[r2SCAN+rVV10] a shorted capacitor of polar (Pca21) ZrO2 (001) between WSi2(110) electrodes, 8 cation planes thick, tetragonal WSi2 strained to fit the film, abrupt single-domain model, polarization counted from cubic fluorite, at the interface that the polarization points away from (remark: not checked against measurements; the electrode is strained by up to 7.2%): N_contacts/A for Zr(film)–Si(electrode) = 6.3 per nm², minimum Zr(film)–Si(electrode) interatomic distance d_min = 2.92 Å, ⟨d⟩ of Zr(film)–Si(electrode) contacts = 3.26 Å, N_contacts/A for Zr(film)–W(electrode) = 7.5 per nm², minimum Zr(film)–W(electrode) interatomic distance d_min = 3.41 Å, ⟨d⟩ of Zr(film)–W(electrode) contacts = 3.61 Å